Crystal; Symmetry; Method; Enthalpy of formation [eV/atom]
filled skutterudite ThFe4P12; -; DFT-r2SCAN; -0.6
Mg2PI; R-3m; DFT-r2SCAN; -0.9
rhombohedral RbKPb2O3; R32, No. 155; DFT-HSE06; -1.2
tetragonal ScNi4As2; P4_2/mnm, No. 136; DFT-PBE; -0.6
Ba2CdIn; Fm-3m; DFT (LDA); -0.4
Ti2TaRe; I4/mmm; BEEF-vdW; -0.2
orthorhombic Ca5Sb3H; Pnma, No. 62; DFT-HSE06; -1.1
hexagonal Hf3Nb2Si3; P6_3/mcm, No. 193; DFT-r2SCAN; -0.8
orthorhombic Mg2IrH2; Cmcm, No. 63; DFT-PBEsol; -0.4
rhombohedral La3In3SnTe7; R3, No. 146; r2SCAN+rVV10; -1.1
hexagonal LiYAsH; P-6m2, No. 187; DFT-r2SCAN; -1.1
orthorhombic Mg3MoN4; Pmn2_1, No. 31; DFT-r2SCAN; -1.0